Simulation summary

Crystal; Functional; Remark; Energy change on exchange with a surface atom [eV]
single ruthenium adatom on Ta(110) whose surface layer is a quarter Zn; r²SCAN+rVV10; the added element's arrangement is assumed; -1.281
individual Ir atom on the (110) surface of Cu; r²SCAN+rVV10; the adatom is metastable, as it's lower once it enters or rearranges the surface; -0.635
individual Co atom on the (100) surface of Mo; PBEsol; functionals disagree on its spin; -0.037
lone Ru adatom on an Ge-doped Ru(0001) surface (1/4 of top-layer sites substituted); PBEsol; the added element's arrangement is assumed; -2.073